- cubic yttria [Ia-3], (v<sub>Y</sub> + H<sub>i</sub>) complex, charge -1, spin 1/2, on the Y site with 6 O at a mean 2.28 Å, about C1 symmetry: PBEsol on HSE06 geometries (remark: this charge is never the stable one) spin population summed over all H atoms 0.00 electrons, spin population summed over all O atoms 1.02 electrons, spin population summed over all Y atoms -0.02 electrons
- single Cl atom inserted into amorphous Ru<sub>37</sub>Ta<sub>37</sub>N<sub>26</sub>, mean over cells, most stable site half filled in equilibrium with ideal Cl2 gas: RPBE on rescaled r²SCAN geometries (remark: not checked against measurements; a most stable site has a host atom moved to another place, and a lower one may have been missed; a site's energy may be too low, if the glass itself settled; a learned potential made the glass) log₁₀ P (gas pressure P in bar) at 25 °C 19.2, log₁₀ P (gas pressure P in bar) at 100 °C 17.2, log₁₀ P (gas pressure P in bar) at 400 °C 13.5
- A-type lanthana, Sn<sub>La</sub>, net spin 0 μB at charge +1 and 1 μB at charge 0, in a metastable form at charge +1: HISS (remark: one charge is never the lowest (negative U); the host also self-traps holes; such barriers missed their lab check, and real ones can be far lower) ΔE<sub>b</sub> for hole capture, q = 0 (classical, from potential energy curves along the configuration coordinate) 1.03 eV, Marcus barrier for hole capture in charge state 0 0.62 eV
- H out-diffusion at the Mo(110) surface, the most weakly bound atom of an adsorbed layer of 10.7 H atoms/nm² (6 per cell), with the others left on the surface, from its most stable site up to 2.15 Å deep to that on the surface, no tunneling: r²SCAN+rVV10 + harmonic transition-state theory on rescaled rev-vdW-DF2 geometries and vibrations (remark: not checked against measurements; rough, as the saddle is mainly a motion of other atoms; the saddle leads to a state with another adatom moved) log₁₀(k/s⁻¹) at 200 °C 13.0, log₁₀(k/s⁻¹) at 300 °C 13.1, log₁₀(k/s⁻¹) at 400 °C 13.1
- bare monoclinic HfO2(001), reacted AlEt3 (split into C4H10Al (on Hf and O) and C2H5 (on Hf)), coverage 0.95 per nm²: r²SCAN on r²SCAN+rVV10 geometries (remark: the surface is metastable, as it has a lower form; other products may be lower) ΔE<sub>vac</sub> relative to the adsorbate-free surface -0.23 eV
- aqueous cleavage of the Si-O bond of Si(OH)3-OB(OH)3⁻ (a cluster model of borosilicate glass) by water (helped by NH3), 3 further explicit waters, etchant at 1 mol/L, associative path: PBE0-D3(BJ)/SMD//B3LYP-D4 (remark: this method missed its lab check; the change with temperature is unreliable) log10(k<sub>Eyring</sub>/s⁻¹) per bond at 80 °C with 1 mol/L etchant 1.5
- aluminum nitride, (Li<sub>Al</sub> + Li<sub>Al</sub>) complex, charge -1, spin 1/2, about C1 symmetry, nucleus: Al with 4 N at 1.86 to 1.95 Å, 1.95 Å from the atom with the most spin: PBEsol on HSE06 geometries (remark: the ground state is unsure) ²⁷Al nuclear quadrupole coupling constant (NQCC) 7.74 MHz, atomic spin population (Voronoi partitioning) 0.007 electrons
- an NbOI2-type monolayer of NbOI2, at +4% strain along the metal-oxygen chain axis with the other axis held, relaxed from a polar start: r²SCAN+rVV10 (remark: not checked against measurements) periodicity along the metal-oxygen chain axis 4.050 angstrom, lattice constant along the direction of the halogen bridges 7.511 angstrom, height difference h between the uppermost and lowermost atomic planes 4.57 angstrom, metal-metal distance alternation across the halogen bridges, long minus short 1.260 angstrom, in-plane 2D polarization 210 pC/m, Z<sub>eff</sub> per metal atom over its polar displacement 8.2 e
- the reaction WCl6(g) + 3 CH3CH2OH(g) → W(s) + 3 CH3CHO(g) + 6 HCl(g): r²SCAN+rVV10//rev-vdW-DF2 (remark: this method missed its lab check, putting depositions too far uphill) ΔE<sub>rxn</sub> (electronic) 4.23 eV, ΔG at 200 °C with each gas at 1 bar -0.07 eV, ΔG at 300 °C with each gas at 1 bar -0.80 eV, ΔG at 400 °C with each gas at 1 bar -1.53 eV
- 4H-silicon carbide [P6<sub>3</sub>mc], (B<sub>Si</sub> + Mg<sub>Si</sub>) complex, on the quasi-cubic site of Si and the quasi-cubic site of Si, net spin 2 μB at charge -1 and 1 μB at charge -2: DFT-r2SCAN (remark: the spin is unsure; such values missed their lab check) E(q = -1, R<sub>eq</sub> of q = -2) − E(q = -1, R<sub>eq</sub> of q = -1) 0.20 eV, Huang–Rhys factor S for relaxation in charge state -1 from the geometry of charge state -2 2.8, effective phonon energy ħΩ in charge state -1, along the -1/-2 configuration coordinate 55 meV, E(q = -2, R<sub>eq</sub> of q = -1) − E(q = -2, R<sub>eq</sub> of q = -2) 0.28 eV, Huang–Rhys factor S for relaxation in charge state -2 from the geometry of charge state -1 3.6, effective phonon energy ħΩ in charge state -2, along the -1/-2 configuration coordinate 65 meV
- α-quartz SiO<sub>2</sub>(10-10) with 7.6 vicinal silanols per nm², reaction O-H* + SiH3(NiPr2) → O-SiH3* + HNiPr2 (first ligand exchange), 1.31 nm² cell: transition-state theory on rev-vdW-DF2//r²SCAN+rVV10 (remark: r2SCAN+rVV10 missed its lab check on barriers) common logarithm of the rate constant in s⁻¹ for going from an intermediate over the barrier at 100 °C 10.9, common logarithm of the rate constant in s⁻¹ for going from an intermediate over the barrier at 200 °C 11.3, common logarithm of the rate constant in s⁻¹ for going from an intermediate over the barrier at 300 °C 11.6, common logarithm of the rate constant in s⁻¹ for going from an intermediate over the barrier at 400 °C 11.8
- gallium nitride, (As<sub>N</sub> + P<sub>N</sub>) complex, charge +1, C1 symmetry, local vibrational mode: the highest of 3, in a phonon gap: DFT-r2SCAN fractional contribution of the defect's phosphorus atom to the kinetic energy of the mode 0.76, squared amplitude of the normalized mass-weighted eigenvector on a Ga atom 2.21 Å from the defect P 0.09, squared amplitude of the normalized mass-weighted eigenvector on a Ga atom 2.22 Å from the defect P 0.09, angle between the c axis and the displacement of the defect P atom 36 °
- IrSi [Pnma], Cl migration by the interstitial mechanism, in the fastest direction, along [010], under 1 bar of Cl2, as if the solution stayed dilute and no compound formed: r²SCAN + harmonic transition-state theory (remark: not checked against measurements; the small cell strains the interstitial, raising its energy; the small cell strains the saddle, raising its energy) log10 P (permeability in atoms/m/s, T = 100 °C) -62.8, log10 P (permeability in atoms/m/s, T = 400 °C) -27.2, log10 P (permeability in atoms/m/s, T = 800 °C) -10.6
- bare β-Si3N4(10-10), C atom (bonded to 3 H and N; one of 2 alike) of intact adsorbed SiMe3(NMe2), coverage 0.76 per nm²: PBEsol ΔSCF on r²SCAN+rVV10 geometries (remark: its lab check passed, but had no case like this; a bond of the surface opens) E<sub>B</sub>(C 1s) (adsorbate-free surface E<sub>vac</sub> = 0, calibrated to one experimental line) 292.16 eV
- clean Si(001)-(2×1) surface, band of the Sn-H stretch of SnH bonded to three Si (one mode per cell) at the reacting site after the step AsH3(g) → AsH2* + H* (at the two atoms of one dimer (bare Si and bare Sn)), 2.4 nm² cell: r²SCAN+rVV10 (remark: not checked against measurements; the product may have lower forms) IR intensity per cell with the field normal to the surface 33 km/mol
- surface reaction acac(ads) + O(ads) → CH<sub>3</sub>C(O)CHC(CH<sub>2</sub>)O(ads) + OH(ads) on Ir(100), acac: acetylacetonate: optB88-vdW//rev-vdW-DF2 (remark: not checked against measurements) surface reaction energy ΔE, each adsorbate in its own cell -0.51 eV
- the aqueous cleavage of the Si-C bond of Si(CH3)(OH)2-CH3 (a cluster model of a low-k organosilicate) by OH⁻, 3 further explicit waters, etchant at 1 mol/L, associative path: ωB97M-V/SMD//B3LYP-D4 (remark: this method missed its lab check; B3LYP-D4 and ωB97M-V disagree, so the saddle may be misplaced) contribution of the gas-phase electronic energy to Δ‡G at T = 25 °C 93.9 kJ mol⁻¹, continuum solvation component of the Gibbs free energy barrier at 25 °C 32.6 kJ mol⁻¹, vibrational zero-point term in the activation Gibbs energy at T = 25 °C -0.8 kJ mol⁻¹, ΔH‡_thermal (25 °C, excl. ZPE) -4.5 kJ mol⁻¹, entropy term (-TΔS) of the free energy barrier at 25 °C 11.6 kJ mol⁻¹
- MFM capacitor at V = 0 (film: Pca21 Hf<sub>0.5</sub>Zr<sub>0.5</sub>O<sub>2</sub> (001), both electrodes: TiN (111) with Ti termination), 8 cation planes thick, ordered alloy, rock-salt TiN strained to fit the film, abrupt single-domain model, polarization counted from cubic fluorite, with 1 O added for each outermost cation at its top interface, at the bottom electrode: TASK on r²SCAN+rVV10 geometries (remark: the same calculation in r2SCAN+rVV10 missed its lab check; a band edge is near the Fermi level in r2SCAN+rVV10, so carriers may spill into the film; electrons in the film probably pin an interface's barrier; includes any change in the interface's bonding) change in electron Schottky barrier height on polarization reversal (P away from minus toward the electrode) 0.56 eV
- α-aluminum oxide [R-3c], Ir<sub>i</sub>, in its lowest form at each charge: DFT-HSE06 (remark: not checked against measurements) P<sub>min</sub> (q = +1, E<sub>F</sub> at VBM), lowest principal value of the elastic dipole tensor P<sub>ij</sub> (P > 0 for expansion) 19.4 eV, second-largest principal value of the elastic dipole tensor P<sub>ij</sub> at q = +1 with the Fermi level at the valence band edge (positive sign for expansion) 25.6 eV, largest eigenvalue of the defect force-dipole tensor at charge +1, with the Fermi level at the valence band edge (positive when the defect expands the lattice) 51.0 eV
- amorphous In-Ga-Zn oxide (In:Ga:Zn = 3:1:1), In atom (bonded to 5 O; 3.05 Å from the defect) at interstitial H (charge -1; as H on metal; nearest metals Zn at 1.9 Å, In at 1.9 Å, In at 2.1 Å, In at 3.1 Å and In at 3.2 Å): LAK on r²SCAN geometries (remark: such values missed their lab check, which had only other elements; a learned potential made the glass; usually not the lowest form at this charge; includes a lasting rearrangement of the glass) ¹¹⁵In quadrupolar coupling constant C_Q -270 MHz
- MgZnSe2 [P-4m2], Hf on Mg's site, an ordered alloy, in the growth that favours it most, with chemical potentials relative to the elements of -1.33 eV for Hf and -1.3 eV for Mg: r²SCAN+rVV10 with HSE06 band edges (remark: not checked against measurements) formation energy in the +2 charge state with the Fermi level at the valence band maximum -1.84 eV, formation energy in the +1 charge state with the Fermi level at the valence band maximum 0.15 eV, formation energy in the 0 charge state with the Fermi level at the valence band maximum 2.79 eV, formation energy in the -1 charge state with the Fermi level at the valence band maximum 5.87 eV, formation energy in the -2 charge state with the Fermi level at the valence band maximum 9.13 eV, formation energy for E<sub>F</sub> in the middle of the band gap 1.10 eV
- gallium phosphide, As<sub>Ga</sub>, net spin 0 μB at charge 0 and 1 μB at charge -1: DD-r²SCAN (remark: from an extrapolated curve; such values missed their lab check) E(q = -1, R<sub>eq</sub> of q = 0) − E(q = -1, R<sub>eq</sub> of q = -1) 0.42 eV, Huang–Rhys factor S for relaxation in charge state -1 from the geometry of charge state 0 43
- HCO* on Ru(0001) with C5H5 preadsorbed at 1.3 nm⁻², 1.59 nm² cell: rev-vdW-DF2 (remark: an adsorbed state may be short-lived) shortest C-Ru distance (adsorbate C, surface Ru) 1.98 angstrom, shortest O-Ru distance (adsorbate O, surface Ru) 2.15 angstrom, d(C–H) in the adsorbate 1.12 angstrom, d(C–O) in the adsorbate 1.27 angstrom
- bare tetragonal SrTiO3(001), TiO2-ended, ordered monolayer of the sulfonic acid C4H10O3S (R-SO3H → RSO3* + H*, R = butyl, H* on a surface anion), 4.95 molecules per nm², 3 per cell: r²SCAN+rVV10 on rev-vdW-DF2 geometries (remark: this kind of calculation missed its lab check; such changes were mostly too negative) vacuum level shift ΔE<sub>vac</sub> on coating, excluding band bending -0.06 eV
- surface reaction AlH(CH3)2(ads) + RuF5(ads) → AlH(CH3)2F(ads) + RuF4(ads) on Al/Ru-terminated RuAl(110): optB88-vdW//rev-vdW-DF2 (remark: the same calculation in rev-vdW-DF2 missed its lab check; close to its periodic image, so may depend on the cell's size; only an estimate, as no saddle converged) energy barrier measured from the isolated adsorbed reactants 0.97 eV
- gas-phase adduct of TiI4 with PH3 preceding protonolysis to Ti(PH2)I3 and HI, spin multiplicity 1: PBE0-D3(BJ)//ωB97X-D3(BJ) (remark: not checked against measurements) H<sub>rel</sub> (298 K, separated reactants as zero) -41.5 kJ mol⁻¹
- fcc Cu Σ3(112)[1-10] symmetrical tilt grain boundary with Pt solute, substituting for Cu 2.5 Å from the boundary plane, one solute atom per 0.63 nm²: DFT-r2SCAN (remark: this method missed its lab check) solute binding energy relative to a substitutional site in bulk Cu, negative if bound 0.02 eV
- amorphous In<sub>2</sub>O<sub>3</sub>, H atom (of a hydroxyl; nearest O at 0.988 and 1.83 Å; its O has In at 2.12 Å (which has 5 O), In at 2.19 Å (6 O)) at interstitial H (charge +1; as a hydroxyl; nearest metals In at 2.5 Å, In at 2.6 Å, In at 2.7 Å, In at 2.8 Å and In at 3.0 Å): LAK on r²SCAN geometries (remark: such values missed their lab check, which had only other elements; a learned potential made the glass) electric quadrupole coupling constant C_Q of the ²H nucleus 0.222 MHz, asymmetry parameter η of the electric field gradient tensor 0.04
- amorphous multicomponent oxide with In, Ga and Zn cations in a mole ratio of 2:1:1, Zn atom (bonded to 4 O at 1.94 to 2.11 Å), defect-free, quenched sample 8: r²SCAN with semicore states (remark: such values missed their lab check; a learned potential made the glass) ⁶⁷Zn quadrupolar coupling constant C_Q 22.1 MHz
- amorphous multicomponent oxide with In, Ga and Zn cations in a mole ratio of 10:1:1, In atom (bonded to 6 O at 2.09 to 2.35 Å), defect-free, quenched sample 7: r²SCAN with semicore states (remark: such values missed their lab check, which had only other elements; a learned potential made the glass) ¹¹⁵In quadrupolar coupling constant C_Q 247 MHz
- NbAl3 [I4/mmm], Na migration by the vacancy mechanism, on Al's site, paired with a vacancy of Al, rich limits set by the pure elements or spontaneous vacancies, ignoring other compounds: RPBE on r²SCAN geometries (remark: the same calculation in r2SCAN missed its lab check; an upper bound; diffusion in real samples may be far faster) activation energy of diffusion with equilibrium vacancies, Nb-rich 2.80 eV, activation energy of diffusion with equilibrium vacancies, Al-rich 3.36 eV
- adsorbate-free TiN(100), ordered monolayer of the amine C10H6F17N (R-NH2 → RNH2*, R = 1H,1H,2H,2H-perfluorodecyl), 3.74 molecules per nm², 2 per cell: optB88-vdW on rev-vdW-DF2 geometries (remark: not checked against measurements) ΔE<sub>rxn</sub> per molecule (vs uncoated surface + gas, negative if favourable) -2.04 eV